First-principles data

formula	case	theory	remark	result
H-saturated 4H-SiC(0001)	reaction CH3(g) + H* → CH4(g) (abstraction by a radical) at a surface Si atom, 0.98 nm² slab cell	RPBE//r²SCAN+rVV10	not checked against measurements	adsorption energy before reaction (negative if bound) 0.02 eV; reaction energy (from the separated reactants to the separated products) -0.95 eV; reaction energy (from the separated reactants to the adsorbed products, before desorption) -0.91 eV; desorption energy of the gaseous product -0.03 eV
α-cristobalite SiO2(101) with 4.9 single silanols per nm²	reaction O-SiMe3* + Hf(NEtMe)4 → O-Hf(NEtMe)3* + SiMe3(NEtMe) (inhibitor's displacement; following O-H* + SiMe3(NMe2) → O-SiMe3* + HNMe2; the grafted Si is bonded to one O of the surface), 1.63 nm² cell	RPBE//r²SCAN+rVV10	not checked against measurements; includes a rearrangement after desorption; other bonds change too	desorption energy of the gaseous product -2.87 eV